Computed values

an O vacancy with added 2 H near the interface of Al2O3 on Ge(001), 0.4 Å into the amorphous Al2O3 from interface 1, the upper (001) face of Ge against Al2O3
functional: HSE06
remark: one site in one model; includes a wider rearrangement of the stack; its rebonding leaves an atom further out short of a bond; not checked against measurements
binding energy (positive if bound) relative to 2 separate atoms of interstitial H 5.8 Å into the amorphous Al2O3 (Fermi level at the VBM of Ge): -1.18 eV